beta-Si3N4, magnesium–vacancy complex (Mg_Si–Vac_N), q = -2, S = 1/2, 3-fold coordinated N site with a mean Si–N distance of 1.73 Å, approximate Cs symmetry
functional: PBEsol on HSE06 geometries
sum of Mg atomic spin populations: 0.08 electrons
sum of N atomic spin populations: 0.29 electrons
sum of Si atomic spin populations: 0.63 electrons

tetragonal TiSrO3, substitutional magnesium impurity at the titanium site, defect charge -1, electron spin 1/2, point symmetry ~C1
functional: r²SCAN on HSE06 geometries
remark: this charge is never the stable one; some of the distortion may be the host's own
sum of Mg atomic spin populations: 0.00 electrons
sum of O atomic spin populations: 1.07 electrons
sum of Sr atomic spin populations: -0.01 electrons
sum of Ti atomic spin populations: -0.06 electrons

periclase (MgO), magnesium–oxygen divacancy (Vac_Mg–Vac_O), spin-1/2 center with net charge -1 and nearly C4v symmetry
functional: HSE06
sum of Mg atomic spin populations: 0.76 electrons
sum of O atomic spin populations: 0.24 electrons